Calculated properties

tetragonal La2AgCuGe4 (P-4m2) by DFT (PBEsol) → formation energy -0.41 eV/atom
orthorhombic ordered SnSe0.5Te1.5 (Imm2) by DFT (PBE) (remark: doubtful: it includes the strain energy of another functional's geometry) → formation energy -0.10 eV/atom
hexagonal TiMo3S8 (P-6m2) by SevenNet-0 (machine-learned potential) (remark: doubtful: it includes the strain energy of another functional's geometry) → formation energy -0.95 eV/atom
Cu2FeGeS4 (I-42m) by PBE+rVV10L (remark: doubtful: it includes the strain energy of another functional's geometry) → formation energy -0.37 eV/atom